bare monoclinic HfO2(001), surface Hf atom (bonded to 6 O; 0.9 Å below the adsorbate-free surface's top heavy atom) beside reacted SiF4 (split into F3Si (on Hf and O) and F (on Hf)), coverage 0.95 per nm²
functional: PBEsol ΔSCF on r2SCAN+rVV10 geometries
remark: its lab check passed, but had no case like this; the surface is metastable, as it has a lower form; other products may be lower; less sure for a transition metal in a compound
Hf 4f7/2 CLS relative to the substrate component: 0.03 eV

amorphous Ga-Zn oxide (Ga:Zn = 1:2), mean spectrum of 8 random O atoms, defect-free, quenched sample 4, 1 eV broadening, energy scale calibrated to ZnO's measured peak
functional: LAK with a full core hole on r2SCAN geometries
remark: not checked against measurements; a learned potential made the glass
σ_peak of the O K-edge absorption (single peak): 1.02 Mb

trigonal Cu2Al3 in P-3m1, no. 164, N at a vacancy of Cu near Cu on Al's site, in place of one Al atom on the 2d site
functional: r²SCAN
remark: not checked against measurements
formation energy relative to that of interstitial N next to a vacancy of Al, vacancy on the 2d Al site, in a hole beside the vacant site: -1.21 eV

net deposition reaction 5 Ti(CH3CH(CH3)O)4(gas) + 9 SiH2Cl2(gas) = Ti5Si3(solid) + 6 SiHCl3(gas) + 20 CH3C(CH3)O(gas) + 16 H2(gas)
functional: rev-vdW-DF2
remark: this method missed its lab check, putting depositions too far uphill
electronic energy change of the reaction, ΔE: 29.12 eV
Gibbs free energy of reaction at 200 °C and 1 bar partial pressure of each gas: 5.60 eV
Gibbs free energy of reaction at 300 °C and 1 bar partial pressure of each gas: 1.47 eV
Gibbs free energy of reaction at 400 °C and 1 bar partial pressure of each gas: -2.66 eV